DFT results

According to DFT-HSE06, Cs2SnTe3O12 in R-3m, #166 has a computed electronic band gap of 2.62 eV.
According to DFT-HSE06, Sc2Fe3Pt in P63/mmc has a computed electronic band gap of 0.00 eV.